Relaxed structures from a DFT study of interstitial Zn near the interface of amorphous SiO2 on amorphous InGaZnO4 (model 2)

They can include metastable forms and reference structures, such as a clean host or a free molecule. Learned potentials proposed many of the starting structures, and made any amorphous part.

A periodic cell (Ga40In40O300Si70Zn41, charge +2), relaxed in HSE06:
491
Lattice="11 11 0 -11 11 0 0 0 26.7144" pbc="T T T"
In -2.614 5.693 0.029
In 0.031 9.037 0.036
In -2.647 16.685 0.017
O -7.444 9.076 0.115
O 3.572 9.059 0.138
In 0.016 20.06 0.058
Zn -1.972 12.146 0.205
Zn 9.025 12.162 0.192
O -4.027 12.405 0.184
O 6.972 12.417 0.153
O -3.759 3.914 0.536
O -3.775 14.909 0.543
Zn -0.257 3.509 0.604
Zn -0.263 14.504 0.594
O -4.246 6.86 0.714
O 6.736 6.866 0.724
O -4.154 9.424 0.89
O 6.861 9.44 0.898
Zn -5.115 11.067 0.915
Zn 5.894 11.084 0.904
O -1.22 10.548 0.96
O 9.768 10.573 0.972
Ga 2.575 10.528 1.098
Ga -8.439 10.552 1.08
Zn 2.709 7.582 1.23
Zn 2.712 18.604 1.22
O -1.181 7.846 1.31
O -1.179 18.89 1.351
O -1.47 2.413 1.746
Zn 2.355 2.599 1.726
O 4.004 6.272 1.727
Zn 2.362 13.581 1.72
O 4.01 17.29 1.706
O 1.491 9.183 1.807
O -6.757 11.037 1.787
O 4.261 11.03 1.792
O -1.466 13.407 1.753
O 1.493 20.2 1.802
O 1.001 4.103 2.027
O 1.01 15.099 2.005
O -1.924 16.352 2.03
O -1.916 5.344 2.056
O -9.353 11.88 2.139
O 1.666 11.863 2.148
In -2.445 9.224 2.223
Zn -0.232 6.531 2.294
In 8.55 9.26 2.257
Zn -0.228 17.541 2.274
Zn -0.418 0.776 2.409
Zn -0.401 11.743 2.394
In -3.064 3.457 2.579
In -5.217 6.674 2.57
In 5.77 6.683 2.586
In -3.073 14.457 2.57
O 1.527 6.846 2.953
O 3.489 14.348 3.026
O -7.51 14.351 3.032
O 1.528 17.859 2.957
In 2.887 5.291 3.212
In 2.885 16.291 3.17
O -3.499 7.667 3.433
O 7.494 7.674 3.436
O -4.371 13.062 3.377
O 6.642 13.059 3.385
Ga -6.434 10.297 3.47
Ga 4.59 10.284 3.472
O -2.046 10.813 3.495
O 8.966 10.854 3.522
O -4.206 5.105 3.639
Ga 1.661 8.607 3.626
O -4.207 16.111 3.65
Ga 1.653 19.626 3.618
O -7.453 8.79 3.732
O 3.559 8.783 3.733
In 0.114 3.653 3.834
Ga -2.463 6.016 3.793
O -4.638 10.223 3.763
O 6.387 10.224 3.782
In 0.097 14.61 3.784
Ga -2.468 17.029 3.76
Zn -6.161 13.434 4.028
Zn 4.842 13.412 4.004
O 0.189 1.679 4.237
Zn 1.939 11.835 4.24
Zn -9.063 11.857 4.217
O 0.166 12.645 4.203
Ga -3.591 11.678 4.33
O -1.818 15.09 4.349
O -1.814 4.089 4.389
O 4.47 6.294 4.443
O -0.894 6.728 4.418
Ga 7.41 11.698 4.382
O 4.463 17.289 4.425
O -0.896 17.75 4.371
O 3.895 11.643 4.501
O -7.13 11.662 4.492
O 0.941 10.024 4.604
O 0.947 21.04 4.616
O 1.57 4.687 5.108
Zn -4.102 8.713 5.091
Zn 6.912 8.712 5.109
Zn -0.902 11.116 5.112
Zn 10.113 11.149 5.136
O 1.557 15.675 5.054
Ga -5.225 16.195 5.325
Ga 5.774 16.187 5.308
Ga -7.255 7.753 5.447
Ga 3.734 7.747 5.466
O 1.812 7.81 5.556
O -2.391 12.356 5.596
O 8.635 12.386 5.641
O -6.383 14.699 5.609
O 4.618 14.68 5.581
O 1.808 18.828 5.565
O 5.044 9.045 5.978
O -5.968 9.063 5.971
Ga 2.805 14.618 6.042
In 0.316 17.348 6.002
Ga 2.815 3.666 6.128
In 0.275 6.377 6.113
O -4.346 6.785 6.132
O 6.659 6.801 6.15
O -2.683 9.601 6.081
O 8.368 9.589 6.066
O 2.344 12.832 6.198
O -4.855 12.033 6.286
O 6.168 12.012 6.275
O -8.604 12.861 6.285
In -2.014 14.267 6.322
In -1.972 3.299 6.393
O -3.931 4.291 6.413
Ga 1.115 9.516 6.446
O -3.925 15.297 6.431
In -6.693 11.136 6.512
In 4.336 11.081 6.515
Ga 1.139 20.545 6.456
O 0.023 0.031 6.92
O -0.003 11.001 6.893
O -1.425 16.397 7.03
O -1.446 5.379 7.141
O 3.96 6.734 7.078
O 3.975 17.753 7.064
Zn -3.165 11.423 7.231
Zn 6.138 13.76 7.247
Ga -3.263 5.86 7.33
O 2.704 9.932 7.27
O -8.284 9.961 7.298
Zn 7.849 11.465 7.256
Ga 0.877 12.54 7.326
Zn -4.851 13.753 7.279
O -0.148 14.058 7.26
Ga -3.23 16.878 7.301
Ga 0.903 1.569 7.375
O -0.117 3.091 7.391
O -0.108 8.361 7.44
Zn -5.425 7.819 7.486
Zn 5.543 7.795 7.51
Ga -1.916 8.883 7.54
O -0.065 19.439 7.533
Ga -1.891 19.916 7.549
O 2.839 15.096 7.805
O 2.867 4.135 7.898
O -2.944 13.319 8.097
O 8.029 13.357 8.123
O 1.112 17.138 8.137
O 1.082 6.146 8.204
Ga 2.989 16.875 8.29
Ga 2.971 5.954 8.38
O -2.802 7.49 8.364
Zn -0.116 15.587 8.42
O -2.693 18.481 8.377
Zn -0.079 4.598 8.642
O -6.564 11.706 8.624
O 4.403 11.678 8.607
O -2.573 10.192 8.741
O 8.392 10.207 8.731
Zn 3.333 13.521 8.84
Zn -7.649 13.522 8.878
O 5.408 8.845 9.046
O 1.629 12.536 9.002
O 5.43 14.133 9.015
O -3.943 16.478 9.047
O -3.869 5.369 9.076
O -5.545 8.823 9.056
O -9.348 12.475 9.065
O -5.495 14.118 9.071
Ga 0.646 7.866 9.237
In -7.395 9.796 9.176
In 3.49 9.793 9.189
Ga 0.694 18.82 9.187
O 2.561 7.81 9.618
O 2.531 18.919 9.642
Ga -2.44 2.798 9.8
Ga -2.322 6.255 9.837
Ga -2.406 13.719 9.78
O 4.033 16.741 9.849
Ga -2.405 17.248 9.824
O 4.088 5.746 9.901
Ga -5.373 15.716 9.949
Ga 5.611 15.725 9.917
O 0.55 9.632 10.02
Zn -1.095 10.646 9.957
Zn 9.828 10.749 9.957
O -1.586 15.464 9.992
O -1.042 1.638 10.07
O -1.024 12.582 10.125
O -1.561 4.467 10.169
O -0.72 7.167 10.236
In -3.844 9.053 10.164
In 7.051 9.135 10.19
O -0.579 17.89 10.211
In -5.686 12.419 10.446
In 5.284 12.436 10.408
O 0.229 20.4 10.402
Ga 0.678 2.115 10.45
Ga 0.702 13.088 10.457
O 1.111 14.908 10.726
O 1.031 3.905 10.821
O 3.694 13.714 10.826
O -7.264 13.753 10.851
O 3.402 10.648 11.073
O -7.529 10.68 11.062
O -3.589 13.164 11.142
O 7.373 13.192 11.132
Ga 3.554 18.146 11.136
O -3.177 7.224 11.182
Ga 3.556 7.159 11.159
O -3.033 18.306 11.249
O -4.863 10.655 11.288
O 6.053 10.698 11.308
Zn -0.148 16.199 11.284
O 8.674 9.935 11.427
O -2.219 9.82 11.474
Ga 2.726 4.02 11.629
Ga 2.763 15.01 11.631
O -5.807 7.812 11.805
O 5.212 7.926 11.789
In -9.412 10.247 11.835
In 1.487 10.183 11.807
O -4.866 15.833 11.761
O 5.908 15.775 11.754
In -1.133 19.273 11.876
O 0.812 1.17 11.988
Zn -0.444 4.653 12.005
O 0.946 12.191 11.992
O 2.946 5.771 12.29
In -1.405 7.978 12.269
O 2.805 16.808 12.253
O 2.662 8.4 12.406
O -8.31 8.454 12.386
In -3.287 11.421 12.435
In 7.606 11.479 12.465
In -6.455 9.651 12.561
In 4.42 9.72 12.631
In -4.423 6.472 12.742
In 6.52 6.62 12.714
Zn -4.047 14.387 12.733
Zn 6.873 14.413 12.73
O -0.258 6.344 12.83
O -0.276 17.413 12.786
Zn 1.399 7.122 13.242
O 0.168 9.136 13.299
Zn 1.458 18.238 13.293
O 2.584 3.473 13.38
O 2.622 14.491 13.382
O 0.218 20.035 13.373
O -4.784 12.79 13.508
O 6.148 12.786 13.46
O -0.65 3.3 13.577
O -2.942 4.517 13.76
O -2.916 7.472 13.824
In 1.092 2.029 13.851
O -9.061 10.91 13.936
In 1.235 12.923 13.92
O -2.723 15.265 13.886
O 1.988 10.849 13.962
O -0.651 13.756 13.992
Zn -1.518 16.817 14.057
O -2.911 18.189 14.085
O -5.718 10.483 14.201
O 8.289 10.731 14.162
In 3.37 5.09 14.329
O 5.266 10.502 14.255
O -2.638 11.045 14.258
In 3.361 16.123 14.323
O -5.835 6.263 14.407
O 5.194 6.269 14.41
Si 0.823 9.932 14.59
Si 0.837 20.958 14.601
Si -1.777 3.819 14.664
Si -5.534 11.983 14.721
Si 5.452 12.021 14.732
Si -1.732 14.426 14.91
O 2.08 6.51 15.091
O -6.958 12.684 15.079
O 4.031 12.702 15.114
O 2.056 17.572 15.096
O 10.692 10.914 15.195
O -0.231 10.934 15.286
Si -2.926 7.786 15.418
O -2.444 2.568 15.484
Si -1.795 10.539 15.491
Si 9.151 10.461 15.453
O -7.06 8.287 15.614
O 3.91 8.272 15.61
Si -2.989 18.733 15.638
O 1.589 2.582 15.717
Si -5.792 7.293 15.702
Si 5.156 7.264 15.731
O -4.471 8.178 15.742
O -1.847 8.937 15.67
O 1.33 8.908 15.71
O -1.057 4.728 15.826
O 1.656 13.692 15.756
O -1.086 15.74 15.813
O -1.891 19.876 15.821
O 1.386 19.996 15.762
O 6.479 8.154 15.877
O -2.602 13.577 15.926
Si 2.413 7.791 16.046
O -4.731 12.057 16.129
O 6.348 12.239 16.058
Si -7.892 13.455 16.128
Si 2.449 18.84 16.069
O 3.842 4.01 16.218
Si 3.16 13.53 16.178
O 3.907 15.072 16.208
O -2.611 6.616 16.457
Si 7.826 12.614 16.577
O -2.648 17.547 16.669
O 8.668 11.256 16.752
Si -3.328 12.426 16.806
O -2.334 11.17 16.873
O -5.997 6.334 16.982
O 4.915 6.268 16.973
Si -1.576 5.569 17.113
Si -1.605 16.449 17.239
Si 4.73 4.738 17.432
Si 4.752 15.815 17.439
O 2.429 7.528 17.613
O -7.861 12.865 17.611
O -4.834 15.064 17.561
O 2.46 18.525 17.627
O 3.207 12.932 17.657
O 6.141 15.087 17.657
O -0.463 6.311 18.033
O 7.787 13.209 18.068
O -0.492 17.183 18.14
O -2.373 4.672 18.179
O -2.326 15.374 18.166
O -3.505 13.002 18.301
O 0.731 0.752 18.409
O 0.781 11.788 18.412
Si -3.572 3.688 18.561
Si -3.664 14.576 18.583
O 3.853 15.739 18.747
O 3.944 4.628 18.808
Si -8.988 12.734 18.759
Si 2.069 12.753 18.788
O 1.417 3.166 19.203
Si 2.537 7.893 19.18
O -1.078 9.772 19.245
Si 2.545 18.908 19.196
O 1.469 14.176 19.258
O -1.107 20.734 19.274
O -8.04 9.44 19.448
O 2.974 9.416 19.462
Si -0.186 6.551 19.631
Si 10.854 11.027 19.579
Si -0.112 11.054 19.566
Si -0.161 17.522 19.717
O 1.118 7.484 19.803
O 1.113 18.496 19.789
O 3.657 6.989 19.874
O 2.949 12.044 19.945
O -8.102 12.065 19.936
O 3.648 18.032 19.951
O 7.156 14.747 20.131
O -3.97 14.863 20.11
Si 3.801 5.434 20.217
Si 3.837 16.463 20.203
O 0.036 5.104 20.347
O -1.058 12.133 20.34
O -1.091 1.105 20.351
O -1.339 7.424 20.375
O -1.324 18.396 20.439
Si -8.436 10.6 20.517
Si 2.585 10.583 20.523
O 0.117 16.105 20.462
Si 1.193 3.988 20.583
Si -1.696 8.992 20.57
O -10.031 10.521 20.65
O 0.989 10.536 20.643
Si 1.279 14.982 20.649
Si -1.702 19.966 20.617
O -3.284 9.074 20.928
O 5.239 16.345 20.928
O 2.544 4.79 20.973
O 7.711 9.034 20.974
O 2.643 15.773 21.026
O 5.116 5.352 21.098
Si 6.452 15.423 21.416
Si -4.607 15.464 21.461
O 0.935 2.883 21.737
O -1.159 9.969 21.81
O 9.832 9.958 21.842
Si -1.575 11.582 21.785
Si 9.404 11.57 21.804
O 1.018 13.863 21.783
O -3.192 11.543 21.903
O 7.788 11.515 21.927
O -7.772 10.479 21.95
O 3.226 10.456 21.967
O -3.553 5.379 22.206
Si -3.724 10.015 22.205
Si 7.265 9.988 22.24
O -3.571 16.42 22.197
O -5.314 9.888 22.295
O 5.677 9.861 22.331
O -5.128 14.214 22.319
O 5.824 14.233 22.291
O -0.944 1.507 22.938
O -0.918 12.502 22.93
Si -6.575 10.585 23
Si 4.42 10.585 23.019
Si 0.472 2.273 23.154
Si 0.496 13.257 23.178
O -2.176 7.383 23.329
O -1.305 4.999 23.385
O -6.136 12.072 23.428
O 4.867 12.078 23.414
O -1.332 15.974 23.387
O -2.154 18.373 23.354
Si -2.688 5.846 23.479
Si -2.7 16.847 23.481
Si 5.285 13.605 23.646
O -3.127 9.707 23.69
O 7.867 9.689 23.725
Si -5.701 13.592 23.663
O -9.601 12.228 24.004
O 1.415 12.214 24.031
O 0.516 3.481 24.212
O -7.045 14.347 24.213
O 3.937 14.343 24.21
O 0.504 14.47 24.23
O 0.998 6.001 24.293
O -7.092 9.852 24.327
O 0.969 16.995 24.304
Si -2.103 8.634 24.353
O 3.905 9.879 24.363
Si -2.096 19.624 24.379
Si -0.169 4.896 24.494
Si -0.192 15.883 24.496
O 3.279 7.322 24.825
O -0.669 9.131 24.822
O -4.55 13.769 24.796
O 6.442 13.798 24.773
O 3.249 18.314 24.826
O -0.668 20.139 24.842
O -3.416 5.585 24.865
O -3.448 16.581 24.856
Si 2.103 6.371 25.408
Si -6.97 8.634 25.358
Si 4.047 8.644 25.373
Si 2.077 17.363 25.418
O -5.389 8.3 25.453
O 5.632 8.329 25.457
Si 1.212 1.284 25.629
Si 3.469 3.518 25.736
Si 1.225 12.265 25.653
Si 3.466 14.517 25.738
O -2.805 8.133 25.761
O -2.791 19.106 25.786
O -0.739 4.909 26.033
O 2.789 4.961 25.951
O -0.77 15.899 26.032
O 2.769 15.952 25.953
O -0.207 1.842 26.166
O -9.452 10.83 26.247
O -0.195 12.823 26.185
O 2.371 2.376 26.259
O 1.559 10.81 26.263
O 2.384 13.363 26.273
Si -4.651 13.852 26.408
Si 6.357 13.873 26.388
Si -4.217 8.204 26.523
Si 6.791 8.214 26.541
O 1.349 7.157 26.599
O 1.332 18.147 26.617
O -6.25 14.144 26.703
O 4.758 14.163 26.695

A periodic cell (Ga40In40O300Si70Zn41, charge +1, net moment 1 μB), relaxed in HSE06:
491
Lattice="11 11 0 -11 11 0 0 0 26.7144" pbc="T T T"
In -2.648 5.706 0.068
In -0.009 9.034 0.07
O -7.486 9.071 0.119
O 3.523 9.064 0.133
O -4.061 12.402 0.14
O 6.936 12.421 0.138
In -2.672 16.692 0.06
In -0.017 20.045 0.078
Zn -2 12.14 0.203
Zn 8.995 12.151 0.208
O -3.788 3.914 0.547
O -3.795 14.896 0.532
Zn -0.3 3.509 0.622
Zn -0.307 14.508 0.618
O -4.285 6.874 0.734
O 6.709 6.879 0.745
O -4.204 9.436 0.909
O 6.8 9.446 0.926
Zn -5.144 11.094 0.928
Zn 5.861 11.11 0.93
O -1.261 10.545 0.978
O 9.731 10.557 0.986
Ga -8.47 10.538 1.097
Ga 2.537 10.532 1.105
Zn 2.676 7.577 1.233
Zn 2.676 18.581 1.222
O -1.233 7.843 1.332
O -1.226 18.859 1.353
Zn 2.324 2.58 1.735
O 3.968 6.268 1.731
O -1.514 13.387 1.748
Zn 2.322 13.58 1.726
O 3.974 17.269 1.704
O -1.511 2.398 1.759
O 1.459 9.179 1.815
O -6.786 11.032 1.798
O 4.223 11.023 1.805
O 1.454 20.185 1.808
O 0.972 4.082 2.038
O 0.964 15.079 2.032
O -1.95 5.331 2.077
O -1.96 16.329 2.056
O -9.383 11.865 2.154
O 1.624 11.862 2.152
Zn -0.285 6.542 2.341
In -2.5 9.227 2.251
In 8.504 9.236 2.268
Zn -0.277 17.531 2.321
Zn -0.453 0.755 2.426
Zn -0.453 11.746 2.423
In -3.109 3.436 2.598
In -5.259 6.654 2.589
In 5.733 6.669 2.602
In -3.111 14.429 2.584
O 1.499 17.839 2.942
O 1.492 6.839 2.957
O -7.517 14.347 3.006
O 3.49 14.347 2.986
In 2.848 5.274 3.214
In 2.859 16.275 3.192
O -4.407 13.03 3.39
O 6.596 13.028 3.394
O -3.534 7.647 3.454
O 7.462 7.649 3.457
Ga -6.455 10.279 3.476
Ga 4.552 10.274 3.484
O -2.08 10.805 3.528
O 8.925 10.822 3.535
Ga 1.637 8.595 3.638
O -4.251 16.082 3.647
Ga 1.624 19.6 3.628
O -4.241 5.077 3.656
O -7.48 8.774 3.722
O 3.531 8.765 3.743
In 0.072 3.628 3.837
Ga -2.508 5.992 3.817
O -4.66 10.2 3.77
O 6.345 10.202 3.799
In 0.08 14.616 3.838
Ga -2.511 16.99 3.794
Zn -6.204 13.405 4.025
Zn 4.796 13.412 4.025
O 0.146 1.653 4.238
Zn 1.905 11.821 4.243
O 0.146 12.639 4.228
Zn -9.103 11.824 4.251
O -1.855 4.056 4.395
O 4.429 6.27 4.447
O -0.93 6.705 4.425
Ga -3.646 11.665 4.397
Ga 7.367 11.672 4.403
O -1.858 15.053 4.366
O 4.449 17.275 4.409
O -0.93 17.703 4.396
O -7.16 11.634 4.508
O 3.851 11.633 4.508
O 0.921 10.007 4.619
O 0.908 21.015 4.619
O 1.532 4.654 5.105
Zn -4.124 8.691 5.114
Zn 6.866 8.69 5.126
Zn -0.928 11.097 5.136
Zn 10.081 11.116 5.145
O 1.538 15.659 5.088
Ga -5.272 16.155 5.326
Ga 5.735 16.157 5.337
Ga -7.286 7.73 5.437
Ga 3.707 7.728 5.482
O 1.782 18.797 5.54
O 1.781 7.787 5.567
O -2.405 12.327 5.635
O -6.439 14.662 5.609
O 4.562 14.679 5.587
O 8.599 12.341 5.651
O -5.983 9.022 5.968
O 5.008 9.024 6.001
Ga 2.759 3.613 6.132
In 0.244 6.358 6.122
O -4.361 6.723 6.149
O 6.626 6.753 6.143
O -2.706 9.563 6.123
O 8.298 9.576 6.104
Ga 2.774 14.64 6.132
In 0.254 17.351 6.076
O -4.865 11.971 6.261
O 6.136 11.986 6.301
O -8.664 12.81 6.295
O 2.359 12.83 6.266
In -1.994 3.243 6.396
O -3.964 4.224 6.434
In -2.024 14.234 6.363
O -3.968 15.244 6.403
Ga 1.089 9.489 6.468
In -6.712 11.076 6.525
In 4.283 11.091 6.531
Ga 1.096 20.489 6.462
O -0.015 10.975 6.905
O -0.019 21.971 6.93
O 3.949 17.69 7.007
O -1.442 5.312 7.107
O 3.939 6.708 7.083
O -1.467 16.316 7.064
Ga -3.265 5.788 7.336
O -8.315 9.901 7.283
O 2.68 9.905 7.292
Zn -3.18 11.372 7.277
Zn 7.823 11.391 7.28
Zn -4.888 13.707 7.253
Zn 6.152 13.699 7.327
O -0.158 14.007 7.312
Ga -3.27 16.815 7.297
Ga 0.866 1.494 7.42
O -0.155 3.013 7.409
Ga 0.875 12.498 7.36
Zn -5.464 7.751 7.487
Zn 5.54 7.757 7.517
O -0.133 8.339 7.471
O -0.122 19.328 7.454
Ga -1.961 8.834 7.595
Ga -1.923 19.869 7.559
O 2.792 4.094 7.896
O 2.824 15.126 7.895
O -3.005 13.275 8.104
O 8.051 13.28 8.147
O 1.053 17.091 8.135
O 1.07 6.122 8.213
Ga 2.967 16.963 8.342
Ga 2.95 5.907 8.369
O -2.785 7.378 8.351
O -2.728 18.42 8.354
Zn -0.08 15.513 8.511
Zn -0.064 4.539 8.61
O -6.62 11.645 8.616
O 4.39 11.633 8.633
O -2.659 10.103 8.803
O 8.379 10.135 8.778
Zn -7.704 13.486 8.889
Zn 3.31 13.517 8.891
O -5.602 8.754 9.048
O 1.625 12.476 9.043
O -5.593 14.096 9.013
O -3.936 16.387 9.032
O -3.799 5.232 9.096
O 5.436 8.768 9.08
O -9.396 12.448 9.11
O 5.389 14.059 9.076
In -7.468 9.722 9.183
In 3.55 9.726 9.186
Ga 0.645 18.766 9.218
Ga 0.644 7.843 9.256
O 2.551 18.723 9.535
O 2.551 7.822 9.656
Ga -2.387 2.723 9.812
Ga -2.291 6.195 9.823
Ga -2.468 13.68 9.786
O 4.221 16.807 9.754
Ga -2.368 17.195 9.788
O 4.071 5.732 9.868
Ga -5.397 15.68 9.92
Ga 5.653 15.664 9.937
Zn 9.841 10.58 10.006
O -1.618 15.398 10.02
O -1.495 4.401 10.147
O 0.45 9.576 10.104
Zn -1.224 10.57 10.064
O -1.104 12.506 10.098
O 0.43 20.482 10.066
O -1.066 1.506 10.252
O -0.689 7.086 10.254
In -4.011 8.99 10.305
In 7.086 8.993 10.256
O -0.616 17.884 10.292
In -5.703 12.399 10.403
Ga 0.603 12.998 10.441
In 5.224 12.356 10.47
Ga 0.677 1.992 10.572
O 0.957 14.842 10.659
O 1.039 3.791 10.922
O -7.301 13.669 10.858
O 3.631 13.66 10.915
O -7.595 10.513 11.078
O 3.49 10.608 11.09
O -3.664 13.139 11.12
O 7.365 13.192 11.112
Ga 3.707 18.084 11.091
Ga 3.617 7.107 11.17
O -3.13 7.163 11.171
O -3.089 18.159 11.196
O 6.125 10.647 11.323
O -4.968 10.661 11.28
O 8.733 9.724 11.515
Zn -0.334 16.075 11.46
O -2.34 9.762 11.564
Ga 2.545 14.906 11.609
Ga 2.742 3.933 11.687
O -5.02 15.757 11.739
O 5.272 7.831 11.841
In -9.494 10.053 11.755
In 1.561 10.129 11.765
O 5.907 15.769 11.796
Zn -0.409 4.708 11.94
O -5.718 7.893 11.856
O 0.83 12.095 11.996
O 0.925 1.072 12.135
O 3.055 16.621 12.164
O 2.94 5.721 12.285
In -1.364 7.986 12.253
In -1.317 18.926 12.313
O 2.667 19.19 12.284
O 2.722 8.362 12.419
In 7.732 11.451 12.36
In -3.491 11.362 12.511
In 4.512 9.639 12.659
Zn -4.025 14.391 12.684
Zn 6.968 14.386 12.705
In -4.342 17.436 12.745
O -0.233 6.358 12.848
In -4.274 6.485 12.766
In -6.691 9.61 12.78
O -0.137 17.246 12.91
Zn 1.443 7.091 13.249
Zn 1.671 17.8 13.185
O 0.203 20.118 13.245
O 0.253 9.106 13.329
O 6.181 12.774 13.433
O 2.242 14.555 13.401
O 2.619 3.431 13.456
O -4.848 12.886 13.526
O -0.644 3.459 13.629
O -2.897 4.718 13.566
O -2.779 15.588 13.591
In 4.253 15.511 13.74
O -8.603 10.38 13.836
O -2.835 18.491 13.839
In 0.969 2.109 13.89
O -2.855 7.633 13.855
O 2.153 10.809 13.891
O 8.978 11.647 13.881
In 1.108 12.793 13.906
O -2.215 11.609 14.005
O -5.449 10.521 14.133
O -0.46 14.302 14.076
In 3.444 5.092 14.301
O 5.411 10.475 14.253
O -5.605 6.236 14.377
O 5.273 6.214 14.402
Si 0.991 9.903 14.55
Si 1.07 20.763 14.488
Si -1.804 4.078 14.609
Si 5.547 12.004 14.724
Si -1.803 14.947 14.716
Si -5.457 12.017 14.755
Zn 0.98 15.508 14.975
O 2.159 6.515 15.115
O -10.848 10.981 15.084
O 4.097 12.657 15.142
Si 9.511 10.906 15.177
O -0.001 11.043 15.164
O -6.924 12.54 15.207
O 1.976 17.201 15.166
O 8.988 9.396 15.34
Si -1.634 10.915 15.302
Si -2.96 8.074 15.409
Si -2.844 19.035 15.366
O -2.653 2.989 15.469
O -7.162 8.031 15.48
O -2.058 9.391 15.533
O 4.026 8.235 15.615
O -2.755 14.02 15.631
O 1.599 2.491 15.741
Si -5.772 7.22 15.663
Si 5.285 7.229 15.701
O -4.545 8.249 15.745
O 1.455 8.939 15.738
O 1.681 13.74 15.724
O 1.295 19.686 15.66
O -1.129 5.019 15.764
O 6.593 8.134 15.78
O -1.046 15.942 15.863
O 6.521 12.187 16.015
Si 2.371 18.542 16.02
Si 2.526 7.789 16.065
O -4.531 12.153 16.092
Si -7.877 13.421 16.146
O 3.855 3.984 16.179
Si 3.213 13.528 16.172
O 3.959 15.008 16.218
O -2.441 7.059 16.532
O 9.088 11.686 16.514
Si 7.938 12.812 16.497
O -2.2 18.118 16.507
O -1.985 11.708 16.649
Si -3.152 12.808 16.619
O 5.071 6.219 16.944
O -5.883 6.271 16.962
Si -1.623 5.8 17.1
Si -1.609 16.787 17.162
Si 4.617 4.758 17.448
Si 4.714 15.793 17.446
O 2.548 7.556 17.641
O 3.136 12.88 17.625
O 2.481 18.432 17.615
O -7.857 12.94 17.671
O -5.112 14.931 17.903
O 6.006 14.981 17.87
O -2.572 4.906 18.04
O 7.899 13.322 18.025
O -2.732 15.966 17.958
O -0.452 6.319 18.091
O -3.184 13.342 18.137
O -0.458 17.183 18.211
O 0.736 0.768 18.418
O 0.744 11.804 18.412
Si -3.559 3.761 18.572
Si -3.655 14.804 18.591
O 3.599 4.868 18.664
O 3.695 15.828 18.671
Si -8.994 12.752 18.796
Si 2.027 12.768 18.79
Si 2.571 7.946 19.21
O -1.12 9.794 19.249
Si 2.568 18.889 19.168
O 1.398 3.168 19.269
O 1.439 14.199 19.255
O -1.139 20.758 19.275
O -8.03 9.434 19.388
O 2.992 9.477 19.464
Si 10.853 11.031 19.575
Si -0.145 11.071 19.569
Si -0.158 6.59 19.671
O 1.125 7.556 19.781
Si -0.135 17.546 19.77
O 1.141 18.517 19.805
O 3.636 7.069 20.025
O -8.112 12.049 19.96
O 2.912 12.092 19.961
O 3.662 18.047 19.985
O -3.651 3.781 20.174
Si 3.757 5.477 20.167
O -3.673 14.894 20.187
Si 3.829 16.462 20.16
O -1.08 12.154 20.344
O -1.066 1.122 20.36
O 0.093 5.159 20.408
O -1.317 7.451 20.421
Si -8.438 10.563 20.492
Si 2.566 10.624 20.533
O 0.145 16.133 20.524
O -1.296 18.425 20.488
Si 1.22 4.01 20.638
Si -1.708 9.012 20.59
O -10.033 10.473 20.62
O 0.97 10.545 20.631
Si -1.704 19.988 20.632
Si 1.293 14.99 20.666
O 5.206 5.248 20.759
O 5.283 16.261 20.75
O 2.598 4.775 21.029
O 7.706 9.044 20.984
O -3.294 9.077 20.952
O 2.678 15.751 21.033
Si 6.49 15.424 21.388
Si -4.557 15.475 21.411
O 0.935 2.913 21.788
O -1.172 10 21.818
Si -1.602 11.608 21.787
Si 9.395 11.593 21.802
O 1.021 13.86 21.785
O 9.827 9.985 21.851
O -7.781 10.409 21.928
O 7.776 11.536 21.899
O -3.219 11.555 21.902
O 3.202 10.498 21.979
O -3.636 5.441 22.246
Si -3.737 10.026 22.222
Si 7.249 10.014 22.234
O -5.323 9.884 22.318
O 5.659 9.886 22.313
O 5.832 14.246 22.265
O -5.166 14.265 22.276
O -3.701 16.512 22.263
O -0.973 1.531 22.945
O -0.949 12.532 22.929
Si -6.598 10.591 22.989
Si 4.41 10.609 23.02
Si 0.443 2.289 23.186
Si 0.47 13.276 23.179
O -6.177 12.103 23.343
O -1.371 5.002 23.41
O -2.207 7.401 23.361
O 4.871 12.099 23.408
O -1.417 15.996 23.409
O -2.201 18.409 23.386
Si -2.74 5.873 23.513
Si -2.771 16.893 23.523
Si -5.735 13.618 23.617
Si 5.284 13.631 23.629
O -3.131 9.739 23.706
O 7.843 9.736 23.725
O -9.633 12.238 24.023
O 1.384 12.236 24.035
O 0.463 3.491 24.247
O -7.08 14.355 24.19
O 3.928 14.36 24.188
O 0.453 14.499 24.212
O 0.941 6.011 24.299
O -7.098 9.899 24.346
O 0.907 17.017 24.294
Si -2.129 8.653 24.384
O 3.902 9.896 24.362
Si -2.135 19.666 24.402
Si -0.225 4.907 24.515
Si -0.253 15.903 24.499
O 3.224 7.345 24.806
O -4.584 13.782 24.756
O 6.435 13.827 24.762
O 3.195 18.354 24.793
O -3.459 5.62 24.904
O -0.691 9.136 24.851
O -3.497 16.632 24.909
O -0.701 20.168 24.86
Si 2.061 6.383 25.401
Si -7.007 8.655 25.357
Si 4.007 8.653 25.371
Si 2.036 17.386 25.391
O -5.431 8.299 25.462
O 5.586 8.315 25.472
Si 1.187 1.286 25.65
Si 3.441 3.527 25.719
Si 1.197 12.283 25.659
Si 3.443 14.536 25.714
O -2.846 8.168 25.784
O 8.163 8.169 25.806
O 2.762 4.973 25.925
O 2.746 15.976 25.906
O -0.807 15.903 26.042
O -0.784 4.918 26.056
O -0.233 1.839 26.188
O -0.226 12.838 26.183
O 2.348 2.386 26.259
O -9.474 10.834 26.261
O 1.534 10.83 26.267
O 2.355 13.39 26.259
Si -4.673 13.859 26.374
Si 6.333 13.886 26.379
Si -4.263 8.217 26.541
O 1.315 7.158 26.602
Si 6.744 8.226 26.56
O 1.3 18.157 26.601
O -6.27 14.157 26.672
O 4.734 14.181 26.67
